Computed values

SiTe (No. 36) by HSE06+D3 (remark: relaxed again to a b axis 6% shorter than its try's) -> frequency of the highest optical mode at Γ calculated with the HSE06 hybrid functional, neglecting LO–TO splitting 548 cm⁻¹, relative contribution of the most intense peak to the total infrared intensity at the HSE06 level 73 %, IR intensity of the strongest mode (HSE06) 182 km/mol per formula unit, ΣI_IR/V (all modes, HSE06) 4.70 km/mol per Å³, frequency ω of the mode with the highest IR intensity at the HSE06 level 323 cm⁻¹